Crystal & Space group & Method & Result \\
\hline
hexagonal VTcSi4 & No. 181 & DFT (r2SCAN) & B0 214 GPa \\
Ti6WO15 & P21/m & r2SCAN+rVV10 & ΔHf -3.2 eV atom⁻¹ \\